| compound | space group | theory | remark | result |
|---|---|---|---|---|
| Bi3Te2Cl10 | P-1 | r²SCAN+rVV10 | - | magnetization M 0.00 Bohr magnetons per atom |
| CaPb3F8 | Pm-3m | r²SCAN | without LO-TO splitting | highest phonon wavenumber at q = 0 (without LO–TO splitting) 351 1/cm |